crystal & space group & case & method & remark & result \\
\hline
GeBi2Sb2I2 & R-3m & -1.6% biaxial strain in the (0001) plane & rev-vdW-DF2 & doubtful: the gap is so narrow that the bands may be inverted & hole effective mass m_h* harmonically averaged over directions 0.058 m₀ \\
MnSbS3 & R-3 & -2.4% biaxial strain in the (0001) plane & rVV10 & - & hole effective mass m_h* harmonically averaged over directions 1.926 m₀; largest local magnetic moment (spin contribution) 2.423 μB; energy difference ΔE with respect to the unstrained lattice 11.07 meV atom⁻¹; avg. in-plane stress (+ = tension) -3.608 GPa \\
CdZnGeO4 & Imma & - & mBJ & doubtful & hole effective mass m_h* harmonically averaged over directions 3.323 m₀ \\
ordered In0.5Ga1.5TlP3 & P-4m2 & - & DFT-PBEsol & - & hole effective mass m_h* harmonically averaged over directions 0.075 m₀ \\
CO2 & P63/mmc & - & DFT-PBEsol & doubtful & hole effective mass m_h* harmonically averaged over directions 1.117 m₀ \\
ordered Si2.5Ge0.5N4 & Pm & +1.2% uniaxial strain along [010] & GFN1-xTB (tight binding) & - & hole effective mass m_h* harmonically averaged over directions 1.835 m₀; energy difference ΔE with respect to the unstrained lattice 1.594 meV atom⁻¹; applied uniaxial stress (σ > 0 for tension) 3.667 GPa \\
AuGaO3 & C2/c & - & DFT-PBE & - & hole effective mass m_h* harmonically averaged over directions 1.208 m₀ \\
In2GaAlS6 & P-6m2 & - & PBE+D4 & - & hole effective mass m_h* harmonically averaged over directions 0.913 m₀ \\